HSE run on an N dangling bond (backed by two Si and one Ga) with added F near the interface of Si3N4 on the polar faces of Al0.25Ga0.75N, 1.4 Å into the amorphous Si3N4 from interface 1, the metal face, (0001), of Al0.25Ga0.75N against Si3N4 (remark: one site in one model; shallow levels aren't counted; a lower structure may be missing; the passivant doesn't stay bonded at the defect; the defect moves or rebonds away from this site; a nearby site is lower; a lower state of another sort isn't counted; the carrier is trapped on other atoms nearby) finished: stable charge state at the VBM of Al0.25Ga0.75N = 1 e, equilibrium charge state with E_F at the conduction band edge of Al0.25Ga0.75N = -2 e